DFT results

At the SOGGA level, a neutral Tl interstitial in Li2TlBiCl6 (space group R-3) (30-atom cell) shows a net spin magnetization integrated over the cell of 0.999 μ_B and a largest atomic spin magnetic moment of 0.401 μ_B.
At the vdW-DF-cx level, Au replacing Pt in Rb3PtH5 (rubidium platinum hydride) (space group P4/mbm) (site fraction 1/4) shows a net spin magnetization integrated over the cell of 1 μ_B and a largest atomic spin magnetic moment of 0.166 μ_B.
At the PBEsol level, Cr substituting for Ti (site 1 of 2) in hexagonal BaTiO3 (space group P63/mmc) (1 in 6) shows a net spin magnetization integrated over the cell of 2 μ_B and a largest atomic spin magnetic moment of 1.834 μ_B.
According to optB88-vdW, a neutral As monovacancy in AlGa3P2As2 (space group Fmm2) (32-atom supercell) (remark: doubtful) has a net spin magnetization integrated over the cell of 0.497 μ_B and a largest atomic spin magnetic moment of 0.058 μ_B.